Calculated properties

With PBEsol + SOC, we obtain for Sc3As2Te (I4/mmm, no. 139) a ρ (I ∥ a) at 300 K of 20 micro-ohm cm and a resistivity parallel to c at 300 K of 22 micro-ohm cm.